Simulation summary

Within r2SCAN+rVV10, the (100) surface of Hg4Se3S (Pmn21) (remark: perhaps lowered by a distortion) is found to have a γ$_{surf}$ of 0.29 J/m².

Within DFT (r2SCAN), the cubic Zn$_{3}$BeSe$_{4}$(110) surface (P-43m) is found to have a γ$_{surf}$ of 0.44 J/m².

Within DFT (r2SCAN), the O3-NaScO$_{2}$(10-14) surface (R-3m) is found to have a γ$_{surf}$ of 0.88 J/m².

the rhombohedral ZnGaAsS(11-20) surface (R3m) was studied in r2SCAN+rVV10, where its γ$_{surf}$ equals 0.74 J/m².

the cubic VRuP(311) surface (F-43m) was studied in DFT (r2SCAN) (remark: may be polar), where its γ$_{surf}$ equals 2.08 J/m².

the tetragonal Rb$_{3}$KLi$_{2}$Fe$_{2}$F$_{12}$(114) surface (P4/nmm) was studied in DFT (r2SCAN), where its γ$_{surf}$ equals 0.45 J/m².

the orthorhombic Ta$_{3}$B$_{4}$(141) surface (Immm) was studied in DFT (r2SCAN), where its γ$_{surf}$ equals 3.07 J/m².

The (10-11) surface of Y2InB2 (P-6m2) was studied in DFT (r2SCAN), where its γ$_{surf}$ equals 1.12 J/m².

the orthorhombic AuSi$_{2}$P$_{3}$(100) surface (Cmc2$_{1}$) was studied in DFT (r2SCAN), where its γ$_{surf}$ equals 0.57 J/m².

Within DFT (r2SCAN), the orthorhombic Cs$_{3}$ReO$_{5}$(011) surface (P2$_{1}$2$_{1}$2$_{1}$) is found to have a γ$_{surf}$ of 0.18 J/m².

the monoclinic Ta$_{5}$Nb$_{4}$Ni$_{28}$(20-1) surface (C2/m) (treated as non-magnetic) was studied in DFT (r2SCAN), where its γ$_{surf}$ equals 2.91 J/m².

The (10-2) surface of Cs4Te3S3 (P21) was studied in r2SCAN+rVV10, where its γ$_{surf}$ equals 0.30 J/m².

the monoclinic Co$_{4}$Fe$_{8}$Te$_{3}$Se$_{9}$(001) surface (Pm) was studied in DFT (r2SCAN), where its γ$_{surf}$ equals 0.05 J/m².

the tetragonal TaB(114) surface (I4$_{1}$/amd) was studied in DFT (r2SCAN), where its γ$_{surf}$ equals 3.47 J/m².

The (01-12) surface of CoNi3P8 (R-3) (no spin) was studied in DFT (r2SCAN), where its γ$_{surf}$ equals 1.48 J/m².

the rhombohedral WS$_{2}$(11-20) surface (R3m) was studied in r2SCAN+rVV10, where its γ$_{surf}$ equals 2.26 J/m².

Within DFT-PBEsol, the (221) surface of Au3Hg (Pm-3m) is found to have a γ$_{surf}$ of 0.82 J/m².

the tetragonal HgAl$_{2}$SiSb$_{4}$(110) surface (I-4) was studied in DFT (r2SCAN) (remark: may be polar), where its γ$_{surf}$ equals 0.55 J/m².

the orthorhombic YZrRu(112) surface (Pnma) was studied in DFT-PBEsol, where its γ$_{surf}$ equals 1.52 J/m².

the orthorhombic Na$_{3}$Au$_{5}$S$_{4}$(001) surface (Ccc2) was studied in DFT (r2SCAN), where its γ$_{surf}$ equals 0.42 J/m².

The (20-3) surface of Sc2S3 (C2/m) was studied in DFT (r2SCAN), where its γ$_{surf}$ equals 0.48 J/m².

Within DFT (r2SCAN), the rhombohedral Ga$_{3}$AsS$_{3}$(11-20) surface (R3m) (remark: may be polar) is found to have a γ$_{surf}$ of 0.82 J/m².

Within DFT (r2SCAN), the orthorhombic Hf$_{4}$InGaC$_{2}$(100) surface (Pmma) is found to have a γ$_{surf}$ of 1.97 J/m².

the rhombohedral ordered Si$_{3}$Sb$_{1.5}$As$_{0.5}$(11-20) surface (R3m) was studied in r2SCAN+rVV10, where its γ$_{surf}$ equals 0.99 J/m².